Calculations on an In atom (bonded to 6 O; 2.60 Å from the defect) at an O vacancy holding two H (charge +2; as one H on metal and a hydroxyl; the missing O was bonded to 2 Ga and 2 Zn; nearest metals Ga at 1.8 Å, Ga at 1.9 Å, Zn at 2.6 Å, Zn at 3.4 Å and Zn at 3.6 Å) in a-InGaZnO4 (low density, 5.24 g/cc) with r²SCAN (remark: not checked against measurements; a learned potential made the glass; includes a lasting rearrangement of the glass; without the cell's charged background, about 0.2 eV higher per unit of positive charge; with the core hole its sign may differ) yield an initial-state In 1s binding-energy shift (relative to its element's mean in the defect-free film) of -0.22 eV and an initial-state In 1s binding-energy shift (relative to the same atom without the defect) of -0.07 eV.
Calculations on an In atom (bonded to 6 O; 2.53 Å from the defect) at interstitial H (charge -1; as a hydroxyl; nearest metals In at 2.4 Å, In at 2.5 Å, In at 2.5 Å, In at 2.6 Å and In at 3.1 Å) in amorphous InGaZnO_x (In/Ga/Zn molar ratio 10/1/1) with r²SCAN (remark: not checked against measurements; a learned potential made the glass; it may ionize in a larger cell; metals trap two of the electrons, and in HSE06 such forms are almost never as stable as charge +1; includes a lasting rearrangement of the glass; without the cell's charged background, about 0.2 eV higher per unit of positive charge; with the core hole its sign may differ) yield an initial-state In 1s binding-energy shift (relative to its element's mean in the defect-free film) of 0.31 eV and an initial-state In 1s binding-energy shift (relative to the same atom without the defect) of 0.31 eV.
With r²SCAN, we obtain for an In atom (bonded to 5 O; 3.44 Å from the defect) at interstitial H (charge -1; as H on metal; nearest metals In at 1.8 Å, In at 2.1 Å, In at 2.7 Å, Zn at 3.1 Å and Zn at 3.4 Å) in In-Zn-O in the amorphous phase (In:Zn at. ratio 2:1) (remark: not checked against measurements; a learned potential made the glass; usually not the lowest form at this charge; without the cell's charged background, about 0.2 eV higher per unit of positive charge; with the core hole its sign may differ) an initial-state In 1s binding-energy shift (relative to its element's mean in the defect-free film) of 0.24 eV and an initial-state In 1s binding-energy shift (relative to the same atom without the defect) of 0.22 eV.
Calculations on an In atom (bonded to 5 O; to 6 O without the defect; 3.02 Å from the defect) at an O vacancy (charge 0; the missing O was bonded to 2 In, 1 Ga and 1 Zn; nearest metals Ga at 1.7 Å, Zn at 1.7 Å, In at 2.5 Å, In at 3.0 Å and Ga at 3.5 Å) in amorphous InGaZnO_x (In/Ga/Zn molar ratio 5/1/3) with r²SCAN (remark: not checked against measurements; a learned potential made the glass; with the core hole its sign may differ) yield an initial-state In 1s binding-energy shift (relative to its element's mean in the defect-free film) of 0.25 eV and an initial-state In 1s binding-energy shift (relative to the same atom without the defect) of -0.19 eV.
Calculations on an In atom (with a share of the trapped electrons; neighbours O at 2.13, 2.25, 2.43 and 2.45 Å; nearest metal Zn at 2.62 Å; 3.02 Å from the defect) at interstitial H (charge -1; as a hydroxyl; nearest metals Ga at 2.4 Å, Zn at 2.5 Å, Zn at 2.5 Å, Ga at 2.8 Å and In at 3.0 Å) in amorphous InGaZnO_x (In/Ga/Zn molar ratio 1/4/1) with r²SCAN (remark: not checked against measurements; a learned potential made the glass; it may ionize in a larger cell; metals trap two of the electrons, and in HSE06 such forms are almost never as stable as charge +1; without the cell's charged background, about 0.2 eV higher per unit of positive charge; with the core hole its sign may differ) yield an initial-state In 1s binding-energy shift (relative to its element's mean in the defect-free film) of -0.24 eV and an initial-state In 1s binding-energy shift (relative to the same atom without the defect) of -0.53 eV.
Calculations on an In atom (bonded to 6 O; 3.43 Å from the defect) at an O vacancy holding two H (charge +2; as one H on metal and a hydroxyl; the missing O was bonded to 3 In; nearest metals In at 1.8 Å, In at 2.2 Å, In at 2.3 Å, In at 3.7 Å and In at 3.7 Å) in In-Ga-O in the amorphous phase (In:Ga at. ratio 3:1) with r²SCAN (remark: not checked against measurements; a learned potential made the glass; without the cell's charged background, about 0.2 eV higher per unit of positive charge; with the core hole its sign may differ) yield an initial-state In 1s binding-energy shift (relative to its element's mean in the defect-free film) of -0.04 eV and an initial-state In 1s binding-energy shift (relative to the same atom without the defect) of 0.08 eV.
With r²SCAN, we obtain for an In atom (bonded to 5 O; 3.20 Å from the defect) at an O vacancy holding two H (charge +2; as one H on metal and a hydroxyl; the missing O was bonded to 4 In; nearest metals In at 2.0 Å, In at 2.1 Å, In at 2.4 Å, In at 2.6 Å and In at 3.5 Å) in In-Zn-O in the amorphous phase (In:Zn at. ratio 1:1) (remark: not checked against measurements; a learned potential made the glass; without the cell's charged background, about 0.2 eV higher per unit of positive charge; with the core hole its sign may differ) an initial-state In 1s binding-energy shift (relative to its element's mean in the defect-free film) of 0.37 eV and an initial-state In 1s binding-energy shift (relative to the same atom without the defect) of 0.11 eV.
With r²SCAN, we obtain for an In atom (bonded to 6 O; 3.18 Å from the defect) at interstitial H (charge -1; as a hydroxyl; nearest metals Ga at 2.5 Å, In at 2.6 Å, In at 2.8 Å, In at 2.9 Å and In at 3.0 Å) in In-Ga-O in the amorphous phase (In:Ga at. ratio 1:1) (remark: not checked against measurements; a learned potential made the glass; metals trap two of the electrons, and in HSE06 such forms are almost never as stable as charge +1; includes a lasting rearrangement of the glass; without the cell's charged background, about 0.2 eV higher per unit of positive charge; with the core hole its sign may differ) an initial-state In 1s binding-energy shift (relative to its element's mean in the defect-free film) of -0.52 eV and an initial-state In 1s binding-energy shift (relative to the same atom without the defect) of -0.21 eV.
Calculations on an In atom (bonded to 6 O; 2.79 Å from the defect) at interstitial H (charge -1; as a hydroxyl; nearest metals In at 2.6 Å, In at 2.6 Å, Zn at 2.7 Å, In at 2.8 Å and In at 2.8 Å) in amorphous InGaZnO_x (In/Ga/Zn molar ratio 4/1/1) with r²SCAN (remark: not checked against measurements; a learned potential made the glass; metals trap two of the electrons, and in HSE06 such forms are almost never as stable as charge +1; without the cell's charged background, about 0.2 eV higher per unit of positive charge; with the core hole its sign may differ) yield an initial-state In 1s binding-energy shift (relative to its element's mean in the defect-free film) of -0.45 eV and an initial-state In 1s binding-energy shift (relative to the same atom without the defect) of -0.02 eV.
With r²SCAN, we obtain for an In atom (bonded to 6 O; 3.56 Å from the defect) at interstitial H (charge -1; as a hydroxyl; nearest metals In at 2.3 Å, In at 2.6 Å, In at 2.7 Å, In at 2.8 Å and In at 3.0 Å) in In2O3 with an amorphous structure (remark: not checked against measurements; a learned potential made the glass; it may ionize in a larger cell; metals trap two of the electrons, and in HSE06 such forms are almost never as stable as charge +1; includes a lasting rearrangement of the glass; without the cell's charged background, about 0.2 eV higher per unit of positive charge; with the core hole its sign may differ) an initial-state In 1s binding-energy shift (relative to its element's mean in the defect-free film) of 0.10 eV and an initial-state In 1s binding-energy shift (relative to the same atom without the defect) of 0.28 eV.
Calculations on an In atom (bonded to 6 O; 3.89 Å from the defect) at interstitial H (charge -1; as a hydroxyl; nearest metals Zn at 2.5 Å, Ga at 2.5 Å, In at 2.7 Å, Ga at 2.8 Å and Ga at 2.8 Å) in amorphous InGaZnO_x (In/Ga/Zn molar ratio 2/2/1) with r²SCAN (remark: not checked against measurements; a learned potential made the glass; metals trap two of the electrons, and in HSE06 such forms are almost never as stable as charge +1; without the cell's charged background, about 0.2 eV higher per unit of positive charge; with the core hole its sign may differ) yield an initial-state In 1s binding-energy shift (relative to its element's mean in the defect-free film) of -0.42 eV and an initial-state In 1s binding-energy shift (relative to the same atom without the defect) of 0.01 eV.
Calculations on an In atom (bonded to 4 O; 3.23 Å from the defect) at an O vacancy holding two H (charge +2; as one H on metal and a hydroxyl; the missing O was bonded to 3 In and 1 Ga; nearest metals In at 2.1 Å, Ga at 2.1 Å, In at 2.4 Å, In at 2.6 Å and In at 3.3 Å) in In-Ga-O in the amorphous phase (In:Ga at. ratio 2:1) with r²SCAN (remark: not checked against measurements; a learned potential made the glass; without the cell's charged background, about 0.2 eV higher per unit of positive charge; with the core hole its sign may differ) yield an initial-state In 1s binding-energy shift (relative to its element's mean in the defect-free film) of 0.56 eV and an initial-state In 1s binding-energy shift (relative to the same atom without the defect) of 0.27 eV.
With r²SCAN, we obtain for an In atom (bonded to 5 O; 3.98 Å from the defect) at an O vacancy (charge 0; the missing O was bonded to 3 In; nearest metals In at 1.8 Å, In at 1.9 Å, In at 2.5 Å, In at 3.2 Å and Zn at 3.5 Å) in amorphous InGaZnO_x (In/Ga/Zn molar ratio 2/1/2) (remark: not checked against measurements; a learned potential made the glass; with the core hole its sign may differ) an initial-state In 1s binding-energy shift (relative to its element's mean in the defect-free film) of 0.16 eV and an initial-state In 1s binding-energy shift (relative to the same atom without the defect) of -0.13 eV.
Calculations on an In atom (bonded to 5 O; 3.87 Å from the defect) at an O vacancy (charge 0; the missing O was bonded to 4 In; nearest metals In at 2.2 Å, In at 2.2 Å, In at 2.4 Å, In at 2.4 Å and In at 3.1 Å) in amorphous InGaZnO_x (In/Ga/Zn molar ratio 4/2/3) with r²SCAN (remark: not checked against measurements; a learned potential made the glass; with the core hole its sign may differ) yield an initial-state In 1s binding-energy shift (relative to its element's mean in the defect-free film) of 0.00 eV and an initial-state In 1s binding-energy shift (relative to the same atom without the defect) of 0.09 eV.
Calculations on an In atom (bonded to 5 O and 1 H; to 6 O without the defect; 2.08 Å from the defect) at an O vacancy holding one H (charge -1; as H on metal; the missing O was bonded to 1 In and 3 Ga; nearest metals Ga at 1.5 Å, Ga at 2.1 Å, Ga at 2.1 Å, In at 2.3 Å and In at 3.5 Å) in In-Ga-O in the amorphous phase (In:Ga at. ratio 1:5) with r²SCAN (remark: not checked against measurements; a learned potential made the glass; metals trap two of the electrons, and in HSE06 such forms are almost never as stable as charge +1; without the cell's charged background, about 0.2 eV higher per unit of positive charge; with the core hole its sign may differ) yield an initial-state In 1s binding-energy shift (relative to its element's mean in the defect-free film) of -0.07 eV and an initial-state In 1s binding-energy shift (relative to the same atom without the defect) of -0.27 eV.
Calculations on an In atom (bonded to 5 O; 3.00 Å from the defect) at interstitial H (charge -1; as a hydroxyl; nearest metals Ga at 2.5 Å, Zn at 2.5 Å, Ga at 2.6 Å, In at 3.0 Å and Zn at 3.4 Å) in amorphous InGaZnO_x (In/Ga/Zn molar ratio 1/3/2) with r²SCAN (remark: not checked against measurements; a learned potential made the glass; metals trap two of the electrons, and in HSE06 such forms are almost never as stable as charge +1; without the cell's charged background, about 0.2 eV higher per unit of positive charge; with the core hole its sign may differ) yield an initial-state In 1s binding-energy shift (relative to its element's mean in the defect-free film) of 0.18 eV and an initial-state In 1s binding-energy shift (relative to the same atom without the defect) of -0.01 eV.
Calculations on an In atom (bonded to 5 O; 2.03 Å from the defect) at an O vacancy (charge +2; the missing O was bonded to 1 In, 1 Ga and 2 Zn; nearest metals Zn at 1.9 Å, Ga at 2.0 Å, In at 2.0 Å, Zn at 2.7 Å and Zn at 3.7 Å) in amorphous In-Ga-Zn oxide (In:Ga:Zn = 2:1:1) with r²SCAN (remark: not checked against measurements; a learned potential made the glass; includes a lasting rearrangement of the glass; without the cell's charged background, about 0.2 eV higher per unit of positive charge; with the core hole its sign may differ) yield an initial-state In 1s binding-energy shift (relative to its element's mean in the defect-free film) of 0.13 eV and an initial-state In 1s binding-energy shift (relative to the same atom without the defect) of 0.39 eV.
Calculations on an In atom (neighbours O at 2.03, 2.09, 2.10, 2.13 and 2.32 Å; nearest metal In at 3.10 Å; 2.57 Å from the defect) at interstitial H (charge +1; as a hydroxyl; nearest metals In at 2.6 Å, In at 2.7 Å, In at 2.9 Å, In at 3.0 Å and In at 3.2 Å) in amorphous In-Zn oxide (In:Zn = 5:1) with r²SCAN (remark: not checked against measurements; a learned potential made the glass; without the cell's charged background, about 0.2 eV higher per unit of positive charge; with the core hole its sign may differ) yield an initial-state In 1s binding-energy shift (relative to its element's mean in the defect-free film) of 0.20 eV and an initial-state In 1s binding-energy shift (relative to the same atom without the defect) of 0.41 eV.
Calculations on an In atom (with a share of the trapped electrons; neighbours O at 2.11, 2.17 and 2.30 Å; nearest metal In at 2.82 Å; 3.38 Å from the defect) at interstitial H (charge -1; as a hydroxyl; nearest metals Zn at 2.2 Å, In at 2.5 Å, In at 2.7 Å, Ga at 3.3 Å and Ga at 3.3 Å) in amorphous InGaZnO_x (In/Ga/Zn molar ratio 3/1/2) with r²SCAN (remark: not checked against measurements; a learned potential made the glass; the structure isn't a minimum in HSE06; it may ionize in a larger cell; metals trap two of the electrons, and in HSE06 such forms are almost never as stable as charge +1; includes a lasting rearrangement of the glass; without the cell's charged background, about 0.2 eV higher per unit of positive charge; with the core hole its sign may differ) yield an initial-state In 1s binding-energy shift (relative to its element's mean in the defect-free film) of 0.72 eV and an initial-state In 1s binding-energy shift (relative to the same atom without the defect) of 0.64 eV.